Simulation summary

crystal & symmetry & functional & result \\
\hline
Cd3 Se1 Te2 & Cc, #9 & r2SCAN+rVV10 shifted to the HSE06 gap & n (λ = 589 nm, E at 4° to c) 2.88; refractive index at 589 nm for light polarized almost perpendicular to the bc plane 2.89; refractive index at 589 nm for light polarized along b 2.90 \\
HfZr3Mn8 & R3m & r²SCAN & average Bader charge of Hf 1.11 e; average Bader charge of Zr 1.17 e; average Bader charge of Mn -0.58 e \\